Calculated properties

Crystal & Symmetry & System & Functional & Bader charge on Pd [e] & Atomic magnetic moment of palladium [Bohr magnetons] & Ω$_{rel}$ [Å^3] & Minimum Pd-P distance [Å] & Minimum Pd-Mo distance [Å] \\
\hline
molybdenum phosphide & P-6m2 & Pd$_\text{Mo}$ & r²SCAN & -0.02 & 0 & 2.6 & 2.49 & 3.18 \\